niobium(II) oxide (Pm-3m); LDA; N(E) within ~0.2 eV of EF: 0.375 states/eV per atom
YZrZnCd (I4/mmm); MS-PBEl; heat of formation: -0.26 eV atom⁻¹
ordered Lu2Pt2Al0.5Ga0.5 (C2/m); r2SCAN+SOC; N(E) within ~0.4 eV of EF: 0.565 states/eV per atom; energy of mixing ΔE_mix (reference states: Lu2Pt2Al and Lu2Pt2Ga, both in space group Immm): -1.999 meV atom⁻¹
Ag1 Br4 Cu2 (I-4); PET-OMat-S (machine-learned potential); Voigt–Reuss–Hill shear modulus: 5.76 GPa; E_VRH: 15.22 GPa; C11: 17.86 GPa; C12: 12.03 GPa; C13: 12.22 GPa; C33: 18.16 GPa
Ca1 Cl2 Cs2 I2 (I4/mmm); LDA; mean atomic volume: 42.4 A^3/atom
Ca4 Pb1 Te5 (I4/mmm), +1.8% [100]/[001] shear strain; PBEsol (remark: without LO-TO splitting); highest phonon wavenumber at q = 0 (without LO–TO splitting): 185 cm^-1
Al1 O2 Pd1 (R-3m); HSE06; mean atomic volume: 10.3 A^3/atom
Ca4 La3 Y1 Zn4 (Cm); LDA; N(E) within ~0.4 eV of EF: 1.027 states/eV per atom
MnPtSe4 (P-1); MS0; net magnetization: 0.00 μB per atom
Ge1 I2 S1 Sr4 (P2/m); PET-OMat-S (machine-learned potential); Voigt–Reuss–Hill shear modulus: 13.80 GPa; E_VRH: 34.63 GPa; Poisson's ratio (Voigt–Reuss–Hill average): 0.254; polycrystalline longitudinal sound velocity: 3.210 km/s; shear sound speed (polycrystalline): 1.842 km/s; θD from the mean sound velocity: 184.2 K
Al1 F1 K2 O2 (P-3m1); PBEsol; lowest ω_opt(Γ) (< 0 if imaginary): 115.1 cm^-1
ordered In0.25Ga0.25Al0.5P (P-42m); HSE06; computed minimum direct band gap: 2.328 eV
K2 O6 Ru1 Sc1 (Amm2), at the lattice parameters of K2TiRuO6; r²SCAN; net magnetization: 0.09 μB per atom
Hf2 S4 Se2 Ti1 (P-3m1); r2SCAN+rVV10; mean atomic volume: 22.3 A^3/atom
ordered Mg0.75Cd0.25 (Fm-3m); HSE06; heat of formation: -0.03 eV atom⁻¹; vs measured: Mg3Cd (D019, P63/mmc): formation enthalpy -22 kJ/mol
Ca1 H2 S2 (P-3m1); HSE06+BSE; binding energy E_bind of the lowest momentum-direct exciton: 0.806 eV; E_opt (first bright exciton): 4.349 eV; refractive index at λ = 589 nm from the Bethe–Salpeter equation: 2.081
VZr3Ti2N6 (P-3m1); HSE12; mean atomic volume: 10.4 A^3/atom
Ba1 Pt1 (R-3m); LAK (remark: doubtful); N(E) within ~0.2 eV of EF: 0.723 states/eV per atom; mean Fermi velocity ⟨vF⟩: 2.462 10⁵ m/s
Be1 Mg3 Se1 Te3 (Cm); PET-OMAD-S (machine-learned potential); lowest ω_opt(Γ) (< 0 if imaginary): 34.42 cm^-1
Cd1 Te6 Zn5 (P31m); HSE06; computed energy gap: 2.08 eV
Al5 Ti2 W1 (Pmm2); r²SCAN; mean atomic volume: 15.5 A^3/atom
PbRuTeO6 (P312); r²SCAN (remark: doubtful); electron band mass: 2.40 m_0
Ag1 Ba1 Bi1 Se3 (P21/m); PBEsol; Voigt–Reuss–Hill shear modulus: 21.29 GPa; E_VRH: 54.32 GPa; Poisson's ratio (Voigt–Reuss–Hill average): 0.276; polycrystalline longitudinal sound velocity: 3.175 km/s; shear sound speed (polycrystalline): 1.767 km/s; θD from the mean sound velocity: 192.8 K
Be1 O2 Rb2 (I4/mmm); PBEsol+D3(BJ); mean atomic volume: 19.7 A^3/atom